Calculated properties

When MoGaO3 (C2/c) is calculated with r2SCAN+rVV10 (remark: not the ground state; doubtful: it includes the strain energy of another functional's geometry), the formation energy from the elements is -1.78 eV per atom.
When a neutral Cu-on-As antisite in Cu5As2O10 (P-1) (34-atom cell) is calculated with DFT (r2SCAN), the total magnetization of the cell is 7.991 Bohr magnetons and the largest on-site spin moment is 0.746 Bohr magnetons.
When FeCo2Si2 (Pmma) is calculated with DFT (PBEsol), the density of electronic states g(E) within roughly 0.4 eV on either side of the Fermi level is 0.768 states/eV per atom, the spin polarisation in the vicinity of the Fermi level is -31.12 % and the largest on-site spin moment is 1.986 Bohr magnetons.
We ran DFT (r2SCAN) on an Ag_Pt center in Hf2MoPt (Fm-3m) (1-in-8 replacement) (remark: doubtful) and found that its ΔE_sub is 2.83 eV.
We ran optB88-vdW on D022 Pd3Ta and found that its density of electronic states g(E) within roughly 0.4 eV on either side of the Fermi level is 0.405 states/eV per atom.
When a neutral K interstitial in K5PdO2Br (P4/mmm) (36-atom cell) is calculated with DFT (PBEsol), the total magnetization of the cell is 0.946 Bohr magnetons and the largest on-site spin moment is 0.021 Bohr magnetons.
We ran HISS on KGa3 (F222) and found that its calculated widest DOS gap near the Fermi level EF is 0.650 eV and its calculated electronic gap between occupied and empty levels is 0.650 eV.
When BiCa2LaO6 (R-3) is calculated with r2SCAN+D3(BJ)-ATM, the volume per atom is 15.3 Å^3/atom.